polar orthorhombic HfO2 (space group 29) with cation-site La at 6.25% and compensating O vacancies on 1.56% of the O sublattice, (111) film, ε_xx = ε_yy = +2%, single SQS cell (Hf30La2O63)
functional: r2SCAN+rVV10
mean polar off-site displacement of the anion sublattice from fluorite: 0.254 Å